Cu2STe in R3m was studied in revTPSS, where its mean atomic volume equals 20.5 Å^3/atom.
Within PBE0+SOC, CsBaBi in P4/nmm is found to have a mean atomic volume of 56.0 Å^3/atom.
Au6LiAg in Cmmm was studied in HSE06, where its mean atomic volume equals 17.1 Å^3/atom.
FeRu3Al4 in P4/mmm was studied in PBEsol, where its mean atomic volume equals 12.8 Å^3/atom.
Ir2RhCo2 in Cmcm was studied in HSE06 (remark: doubtful: the cell isn't fully relaxed), where its mean atomic volume equals 13.5 Å^3/atom.
Within PBEsol, Au5In in P-6m2 is found to have a mean atomic volume of 17.8 Å^3/atom.
MgCd2Sn2Se5 in R3m was studied in PET-OMat-S (machine-learned potential), where its mean atomic volume equals 24.8 Å^3/atom.
Within SCAN, LuTaN2O in Fmm2 is found to have a mean atomic volume of 12.2 Å^3/atom.
Within PBEsol, TaNb3Pt in Cmmm is found to have a mean atomic volume of 17.0 Å^3/atom.
Within r2SCAN, Mg2SiTe3Se in Cm is found to have a mean atomic volume of 32.7 Å^3/atom.
Within PBEsol, BaSb in P-6m2 is found to have a mean atomic volume of 41.5 Å^3/atom.
Within PET-OMat-S (machine-learned potential), Ta6GeSi2 in P-62m is found to have a mean atomic volume of 16.7 Å^3/atom.
Within r2SCAN+SOC, Mo3WO12 in Cm (ε_biax = -2.4% in the (001) plane) is found to have a mean atomic volume of 13.9 Å^3/atom.
Within r2SCAN+D3(BJ), BiSbSTeSe in Cm is found to have a mean atomic volume of 29.4 Å^3/atom.
BeHgS2 in P-4m2 (-2.25% uniaxial strain parallel to [001]) was studied in r2SCAN, where its mean atomic volume equals 19.5 Å^3/atom.
Within vdW-DF-cx, KIrS2 in P63/mmc is found to have a mean atomic volume of 19.7 Å^3/atom.